First-principles data

## 4H-silicon carbide (P63mc, No. 186), O-vacancy pair (OC–VSi), 4H polytype, charge 0, spin 1, on the hexagonal site of C and the quasi-cubic site of Si, about Cs symmetry, nucleus: C with 3 Si at 1.82 to 1.83 Å, 3.3 Å from the atom with the most spin
PBEsol on HSE06 geometries results
¹³C isotropic hyperfine parameter a_iso: 54.7 MHz
b(¹³C) (where A∥ = a + 2b): 17.2 MHz
N↑ − N↓ in the atom's Voronoi cell: 0.408 electrons